r2SCAN meta-GGA run on m-HfO2, silicon–titanium defect pair (Si_Hf–Ti_Hf), in its lowest form at each charge (remark: the supercell may bias an open shell's anisotropy; not checked against measurements) finished: slope of the formation energy with tensile biaxial strain in the (001) plane (charge -1, Fermi level at the valence band top) = 156 meV/%, slope of the formation energy with tensile strain under uniaxial stress along [100] (charge -1, Fermi level at the valence band top) = 1 meV/%
r2SCAN meta-GGA run on α-Al2O3, aluminum-site rhenium, in its lowest form at each charge (remark: the supercell may bias an open shell's anisotropy; not checked against measurements) finished: slope of the formation energy with tensile biaxial strain in the (001) plane (charge 0) = -222 meV/%, slope of the formation energy with tensile strain under uniaxial stress along [100] (charge 0, minimum over orientations) = -86 meV/%, slope of the formation energy with tensile strain under uniaxial stress along [100] (charge 0, maximum over orientations) = -68 meV/%